non-polar orthorhombic (Pbcn) HfO2 with B on 6.25% of the cation sites and compensating vacancies on 1.56% of the O sites (stress-free, one quasi-random Hf30B2O63 cell) was studied in r²SCAN+rVV10, where its mean atomic charge of B from Bader analysis equals 2.43 e, its mean atomic charge of Hf from Bader analysis equals 2.73 e and its mean atomic charge of O from Bader analysis equals -1.38 e.